DFT results

tetragonal Ru₂MoSi (space group No. 123)
functional: r2SCAN meta-GGA
interband part of Im ε(ω) at a photon energy of 0.5 eV: 18
interband part of Im ε(ω) at a photon energy of 0.75 eV: 19
interband part of Im ε(ω) at a photon energy of 1 eV: 18
interband part of Im ε(ω) at a photon energy of 1.25 eV: 17
interband part of Im ε(ω) at a photon energy of 1.5 eV: 23
interband part of Im ε(ω) at a photon energy of 2 eV: 34

CaFeF5 (space group C2/c)
functional: r²SCAN+U
minimum iron–fluorine bond distance d_min: 1.89 Å
minimum calcium–fluorine bond distance d_min: 2.21 Å

YHfCu2Ga2 (space group P-6m2)
functional: r2SCAN meta-GGA
d ln μ/d ln V of the magnetic moment μ: 0.06
bulk modulus of elasticity: 105 GPa

ScZrFe4 (space group F-43m)
functional: r2SCAN meta-GGA
average QTAIM atomic volume of Sc: 10.9 Å3
average QTAIM atomic volume of Zr: 15.1 Å3
average QTAIM atomic volume of Fe: 15.6 Å3

K4HgP2 (space group R-3m)
functional: HSE06 hybrid DFT
calculated band gap: 1.69 eV

monoclinic La₂IrAgIn (space group No. 11)
functional: r2SCAN meta-GGA
average partial charge on lanthanum by Bader partitioning: 1.39 e
average partial charge on iridium by Bader partitioning: -1.56 e
average partial charge on silver by Bader partitioning: -1.07 e
average partial charge on indium by Bader partitioning: -0.14 e

triclinic GdTa₃O₉ (space group No. 2)
functional: r2SCAN meta-GGA
volume per atom: 13.4 A^3/atom

monoclinic BaGa₂SiO₆ (space group No. 15)
functional: r2SCAN meta-GGA
minimum silicon–oxygen bond distance d_min: 1.61 Å
minimum gallium–oxygen bond distance d_min: 1.84 Å
minimum barium–oxygen bond distance d_min: 2.61 Å

orthorhombic MnAl₂ (space group No. 63)
functional: r2SCAN meta-GGA
unscreened Drude ħω_p: 3.48 eV
unscreened plasma energy (minimum over polarisation directions): 2.16 eV
position of the lowest plasmon resonance: 17.45 eV
LSPR quality factor −ε′/ε″ (λ = 633 nm): 0.07
solar absorptance αs (opaque): 40 %
visible transmittance T_vis at a film thickness of 10 nm: 19 %

tetragonal AgAu₂Zn₂ (space group No. 127)
functional: r2SCAN meta-GGA
volume per atom: 16.4 A^3/atom

paraelectric LiNbO₃ (space group No. 167)
functional: r2SCAN meta-GGA
minimum lithium–oxygen bond distance d_min: 1.96 Å
minimum niobium–oxygen bond distance d_min: 1.98 Å

tetragonal Ba₂Pd₃AuBi₄ (space group No. 115)
functional: r²SCAN+rVV10
mass density: 10.2 g/cm^3